Calculations on a Si self-interstitial in diamond cubic elemental silicon (charge -1, spin 1/2, about C2v symmetry, nucleus: Si with 4 Si at 2.35 to 2.37 Å, 5.25 Å from the atom with the most spin, mean of 4 alike) with PBEsol on HSE06 geometries (remark: probably depends on the cell's size; sensitive to the k-mesh) yield a spin density integrated over the atom's Voronoi cell of 0.015 electrons.
Calculations on N on C's site next to a vacancy of Si in 4H-SiC in P63mc (4H polytype, charge 0, spin 3/2, on the hexagonal site of C and the quasi-cubic site of Si, about Cs symmetry, nucleus: Si with 4 C at 1.84 to 1.89 Å, 1.84 Å from the atom with the most spin, mean of 2 alike) with DD-PBE0 on HSE06 geometries (remark: a state with opposed spins is lower; not HSE06's ground state) yield a spin density integrated over the atom's Voronoi cell of 0.010 electrons.
With DD-PBE0 on HSE06 geometries, we obtain for a N-on-Si antisite in beta-trisilicon tetranitride (charge -2, spin 1/2, about C1 symmetry, nucleus: Si with 4 N at 1.72 to 1.77 Å, 2.8 Å from the atom with the most spin) a spin density integrated over the atom's Voronoi cell of 0.015 electrons.
With PBEsol on HSE06 geometries, we obtain for Cu on Si's site in zinc-blende SiGe in F-43m (an ordered alloy, charge -2, spin 1/2, about Cs symmetry, nucleus: Ge with 4 Si at 2.40 to 2.41 Å, 3.99 Å from the atom with the most spin, mean of 2 alike) a spin density integrated over the atom's Voronoi cell of 0.024 electrons.